Calculations on P<sub>S</sub> (4-fold site) in ZnCe<sub>2</sub>BaS<sub>5</sub> [I4/mcm] (1 in 20) with DFT-PBEsol yield a substitution energy of 1.84 eV.
Calculations on Pd<sub>Sb</sub> (site 2 of 2) in hexagonal GST-147 (1 in 16) with DFT-PBEsol (remark: doubtful: it includes the strain energy of another functional's geometry) yield a substitution energy of 0.46 eV.